Compound & System & Theory & Remark & Result \\
\hline
amorphous In-Ga-Zn oxide (In:Ga:Zn = 1:3:6) & O atom (bonded to 2 Ga and 1 Zn at 1.84 to 1.92 Å), defect-free, quenched sample 4 & LAK on r2SCAN geometries & such values missed their lab check; a learned potential made the glass; the sign means little, as η is near 1 & ¹⁷O quadrupolar coupling constant C_Q -4.20 MHz \\
vacuum-separated HfO₂ (011) slab containing 8 cation planes and constructed from the non-centrosymmetric orthorhombic structure (space group Pca2_1) & polarization along c, per 37 Å² cell: 3 H₂O on each side, 1 H⁺ removed from the positive side and added to the negative side & r2SCAN+rVV10 & not checked against measurements & ⟨d(M–H₂O)⟩ for H₂O bound to 1 cation on the P+ face 2.16 Å; avg. Bader partial charge of H₂O (bound to 1 cation, positive polar surface) 0.01 e \\
amorphous InGaZnO4 (cooled at 270 K/ps) & O atom (neighbours Zn at 1.87 Å (which has 4 O), Zn at 1.93 Å (4 O), In at 2.09 Å (6 O); 2.57 Å from the defect) at interstitial H (charge 0; as H on metal; nearest metals Zn at 1.7 Å, Zn at 1.9 Å, In at 2.7 Å, Ga at 2.9 Å and Ga at 3.1 Å) & r²SCAN & a learned potential made the glass; the structure isn't a minimum in HSE06; this form is never the stable one in HSE06 & one-third of the trace of the ¹⁷O hyperfine tensor -18.4 MHz; principal ¹⁷O hyperfine coupling constant of smallest magnitude 0.4 MHz; principal value of A(¹⁷O) with the second-largest magnitude 0.7 MHz; principal ¹⁷O HFCC (largest in magnitude) -56.2 MHz \\
gas-phase reaction AsH2(NEt2) → AsH3 + EtN=CHMe & - & ωB97M-V//PBE0-D3(BJ) & not checked against measurements & enthalpy of activation at 298 K (one step) 322.6 kJ mol⁻¹; Gibbs activation energy of the one-step reaction at 298 K and 1 bar 326 kJ mol⁻¹; Gibbs activation energy of the one-step reaction at 500 K and 1 bar 327 kJ mol⁻¹; Gibbs activation energy of the one-step reaction at 700 K and 1 bar 328 kJ mol⁻¹ \\